DFT results

compound & symmetry & system & method & remark & result \\
\hline
sinoite (Si$_2$ON$_2$) & - & Fe at the Si position & DD-RSH-CAM & - & nearest-neighbour Fe–O distance, charge state -1 1.81 Å; off-center displacement of Fe (charge state -1) 0.11 Å; nearest-neighbour Fe–O distance, charge state -2 1.87 Å; off-center displacement of Fe (charge state -2) 0.18 Å; nearest-neighbour Fe–N distance, charge state -4 2.04 Å; off-center displacement of Fe (charge state -4) 0.53 Å \\
alpha-quartz SiO$_2$ & - & Fe at the Si position & DD-RSH-CAM & - & nearest-neighbour Fe–O distance, charge state -1 1.82 Å; off-center displacement of Fe (charge state -1) 0.15 Å; nearest-neighbour Fe–O distance, charge state -2 1.94 Å; off-center displacement of Fe (charge state -2) 0.21 Å \\
rutile SnO2 & P42/mnm & interstitial Fe & DD-RSH-CAM & this charge state isn't settled & nearest-neighbour Fe–O distance, charge state +3 1.87 Å; nearest-neighbour Fe–O distance, charge state +2 1.91 Å \\